Q: What does DFT (PBEsol) give for SrSiF6 (space group R-3) (on the lattice of CaSiF6)?
A: The lowest Γ-point phonon frequency excluding acoustic modes (imaginary reported as negative) is 86.23 cm^-1, the average high-frequency dielectric constant is 1.964, the isotropically averaged refractive index n(λ → ∞) is 1.401 and the optical birefringence (extraordinary minus ordinary) is -0.004.